{"formula": "As_Ti defect at a depth of 4.2 Å in Si-terminated C49-TiSi2(021)", "case": "lattice parameters a < c < b", "xc": "r²SCAN+rVV10 on rescaled rev-vdW-DF2 geometries", "remark": "the same calculation in rev-vdW-DF2 missed its lab check on pure metals; the real surface would probably be partly covered by its own adatoms; reference state: metastable, as a structure with a displaced host atom lies lower", "E_segr from a like site at 4.5 Å depth to this site (negative if exothermic) [eV]": 0.27}
{"formula": "Re", "sg": "P63/mmc", "case": "Cr on Re's site at the I2 stacking fault on (0001)", "xc": "RPBE on r²SCAN geometries", "remark": "not checked against measurements; this method finds another magnetic state", "E_seg at the site nearest the fault plane, negative for binding [eV]": -0.194}
{"formula": "Ir in place of one Si atom 2.6 Å below the Si/Ti-terminated Ti5Si3(0001) surface", "xc": "rev-vdW-DF2", "remark": "this method missed its lab check on pure metals; not fully relaxed; reference state: run without spin, though it may be magnetic", "E_segr from a like site at 5.1 Å depth to this site (negative if exothermic) [eV]": -0.36}
{"formula": "CdSe", "sg": "P63mc", "case": "interstitial He at the I2 stacking fault on (0001), charge 0", "xc": "PBEsol on rescaled r²SCAN geometries (VASP)", "remark": "not checked against measurements", "segregation energy for the most stable site in the planar fault, with negative values meaning binding [eV]": 0.115}
{"formula": "cubic tantalum (Ta)", "sg": "Im-3m", "case": "selenium on the tantalum sublattice at the γus configuration for (110) slip by 1/2[1-11]", "xc": "r²SCAN", "remark": "not checked against measurements", "E_seg at the site nearest the fault plane, negative for binding [eV]": -0.613, "change in fault energy per 1% of sites, estimated for a dilute random solid solution [mJ/m²]": -16.0}
{"formula": "Br_Mo in MoSi2(10-11) (hexagonal, Si termination, site depth 1.7 Å)", "case": "Br shifts off the site during geometry optimization", "xc": "rev-vdW-DF2", "remark": "this method missed its lab check on pure metals; a host atom moved far off its site; metastable, as a structure with a displaced host atom lies lower; reference state: a host atom moved far off its site", "E_segr from a like site at 4.6 Å depth to this site (negative if exothermic) [eV]": -4.38}
{"formula": "hexagonal osmium (Os)", "sg": "P63/mmc", "case": "Al replacing Os at the I2 fault, (0001) plane,", "xc": "RPBE on r²SCAN geometries", "remark": "not checked against measurements; the reference site may not be converged", "E_seg at the site nearest the fault plane, negative for binding [eV]": -0.482}